DFT results

Task: estimate the DFT (r2SCAN) result for Cu4Zn5Si (C2/m).
Answer: real part of the dielectric constant at a wavelength of 633 nm -14 and imaginary part of the dielectric function at 633 nm 19

Q: What does DFT (r2SCAN) give for ordered YGe0.75Si0.25 (Pmm2)?
A: The Bader volume averaged over Y sites is 16.9 Å³, the Bader volume averaged over Ge sites is 28.1 Å³ and the Bader volume averaged over Si sites is 27.6 Å³.